{"compound": "hexagonal Ta2GaC(0001) on top of rhombohedral ZnSnF6(01-12)", "method": "r2SCAN+rVV10", "remark": "this method failed a lab check: work of separation", "work per unit area to separate the interface into two free surfaces [J m⁻²]": 2.26}
{"compound": "cubic V3Sn(110) on top of cubic KTaO3(110)", "method": "r2SCAN+rVV10", "remark": "this method failed a lab check: work of separation", "work per unit area to separate the interface into two free surfaces [J m⁻²]": 2.31}
{"compound": "cubic GaAs(111)B on top of rhombohedral MgAl2Se4(0001)", "method": "r2SCAN+rVV10", "work per unit area to separate the interface into two free surfaces [J m⁻²]": 0.308, "closest atomic contact across the interface [Å]": 2.59, "interface dipole potential [eV]": 1.13}
{"compound": "Fd-3m Gd2Ti2O7(110) on I-42d CuBSe2(110)", "method": "r2SCAN+rVV10", "work per unit area to separate the interface into two free surfaces [J m⁻²]": 0.863, "closest atomic contact across the interface [Å]": 1.35, "interface dipole potential [eV]": -1.86}
{"compound": "F-43m GaAs(110) on Pm-3m CsPbF3(110)", "method": "r2SCAN+rVV10", "work per unit area to separate the interface into two free surfaces [J m⁻²]": 0.590, "closest atomic contact across the interface [Å]": 1.91, "interface dipole potential [eV]": 1.68}
{"compound": "tetragonal Sn(100) on top of cubic CaO(100)", "method": "r2SCAN+rVV10", "remark": "this method failed a lab check: work of separation", "work per unit area to separate the interface into two free surfaces [J m⁻²]": 0.607}
{"compound": "orthorhombic YScO3(001) on top of trigonal BaMg2Sb2(10-11)", "method": "r2SCAN+rVV10", "work per unit area to separate the interface into two free surfaces [J m⁻²]": 0.993, "closest atomic contact across the interface [Å]": 1.97, "interface dipole potential [eV]": -0.175}
{"compound": "Im-3m Nb(110) on F-43m ZnS(110)", "method": "r2SCAN+rVV10", "remark": "this method failed a lab check: work of separation", "work per unit area to separate the interface into two free surfaces [J m⁻²]": 2.43}
{"compound": "R-3m YOF(0001) on R-3m Al4C3(0001)", "method": "r2SCAN+rVV10", "work per unit area to separate the interface into two free surfaces [J m⁻²]": 0.454, "closest atomic contact across the interface [Å]": 1.93, "interface dipole potential [eV]": -0.766}
{"compound": "tetragonal SrMoO4(001) on top of cubic Si(100)", "method": "r2SCAN+rVV10", "work per unit area to separate the interface into two free surfaces [J m⁻²]": 1.15, "closest atomic contact across the interface [Å]": 1.65, "interface dipole potential [eV]": -0.670}
{"compound": "bilayer V2O5", "method": "r2SCAN+rVV10", "energy per unit area required to separate the layers [J m⁻²]": 0.441, "interfacial shear stiffness [GPa/nm]": 83.3, "vertical gap between the layers' outermost atomic centres [Å]": 0.0959}
{"compound": "cubic RbI(110) on top of rhombohedral RbLaO2(10-14)", "method": "r2SCAN+rVV10", "work per unit area to separate the interface into two free surfaces [J m⁻²]": 0.287, "closest atomic contact across the interface [Å]": 2.90, "interface dipole potential [eV]": 0.674}